Calculations on Mo2 O6 W1 [P42/mnm, no. 136] with r²SCAN+U and PBEsol+U yield a high-frequency relative permittivity of 6.76, a lattice contribution to the static dielectric constant of 11.2, a refractive index (RI) of 2.60, a birefringence of 0.058, an electronic zero-frequency reflectivity R(0) of 0.198 and an electronic polarizability volume of 16.8 Å³ per formula unit.

Calculations on NaBa3NbO6 [R-3c] with HSE06 yield a high-frequency relative permittivity of 3.79, a refractive index (RI) of 1.95, a birefringence of 0.065, an electronic zero-frequency reflectivity R(0) of 0.103 and an electronic polarizability volume of 21.0 Å³ per formula unit.

Calculations on ZnIn2Te4 [P-42m] with r²SCAN and r²SCAN+rVV10 yield a high-frequency relative permittivity of 8.79, a lattice contribution to the static dielectric constant of 3.12, a refractive index (RI) of 2.96, a birefringence of 0.022, an electronic zero-frequency reflectivity R(0) of 0.246 and an electronic polarizability volume of 40.4 Å³ per formula unit.

Calculations on O5 Sr1 Ti2 [Cmcm, no. 63] with r²SCAN yield a high-frequency relative permittivity of 5.22, a lattice contribution to the static dielectric constant of 60.6, a refractive index (RI) of 2.28, a birefringence of 0.071, an electronic zero-frequency reflectivity R(0) of 0.153 and an electronic polarizability volume of 13.6 Å³ per formula unit.

With HSE06, we obtain for Na6WP4 [P63mc] a high-frequency relative permittivity of 5.56, a refractive index (RI) of 2.36, a birefringence of 0.126, an electronic zero-frequency reflectivity R(0) of 0.163 and an electronic polarizability volume of 37.0 Å³ per formula unit.

With r²SCAN, we obtain for Be2 Se1 Te1 [P-4m2, no. 115] a high-frequency relative permittivity of 6.28, a lattice contribution to the static dielectric constant of 1.75, a refractive index (RI) of 2.51, a birefringence of 0.003, an electronic zero-frequency reflectivity R(0) of 0.185 and an electronic polarizability volume of 12.1 Å³ per formula unit.

Calculations on C2H3AgN4 [C2/c, no. 15] with r²SCAN and r²SCAN+rVV10 yield a high-frequency relative permittivity of 3.18, a lattice contribution to the static dielectric constant of 1.13, a refractive index (RI) of 1.78, a birefringence of 0.221, an electronic zero-frequency reflectivity R(0) of 0.079 and an electronic polarizability volume of 10.1 Å³ per formula unit.

With r²SCAN, we obtain for O8 Si1 Zr3 [I-42m, no. 121] a high-frequency relative permittivity of 4.62, a lattice contribution to the static dielectric constant of 16.5, a refractive index (RI) of 2.15, a birefringence of 0.069, an electronic zero-frequency reflectivity R(0) of 0.133 and an electronic polarizability volume of 16.8 Å³ per formula unit.

In experiments on NaH2AsO4(H2O) (phase not stated), the refractive index is 1.5535 (single listed value). With r²SCAN and r²SCAN+rVV10, we obtain for NaH2AsO4·H2O [P21/m, no. 11] a high-frequency relative permittivity of 2.40, a lattice contribution to the static dielectric constant of 3.15, a refractive index (RI) of 1.55, a birefringence of 0.035, an electronic zero-frequency reflectivity R(0) of 0.047 and an electronic polarizability volume of 8.40 Å³ per formula unit.

With r²SCAN and r²SCAN+rVV10, we obtain for InBr3 [C2/m] a high-frequency relative permittivity of 3.81, a lattice contribution to the static dielectric constant of 3.18, a refractive index (RI) of 1.95, a birefringence of 0.134, an electronic zero-frequency reflectivity R(0) of 0.104 and an electronic polarizability volume of 14.3 Å³ per formula unit.

Calculations on Cl3 Nb1 Se1 [P2/c, no. 13] with HSE06 yield a high-frequency relative permittivity of 4.44, a refractive index (RI) of 2.11, a birefringence of 0.367, an electronic zero-frequency reflectivity R(0) of 0.127 and an electronic polarizability volume of 15.8 Å³ per formula unit.

Measurements on K2 O6 S3 (Pnma) find a refractive index of 1.602 (K5_1 type, at 589 nm, greatest principal value). Calculations on K2 O6 S3 [Pnma, no. 62] with r²SCAN yield a high-frequency relative permittivity of 2.42, a lattice contribution to the static dielectric constant of 3.14, a refractive index (RI) of 1.56, a birefringence of 0.107, an electronic zero-frequency reflectivity R(0) of 0.047 and an electronic polarizability volume of 14.8 Å³ per formula unit.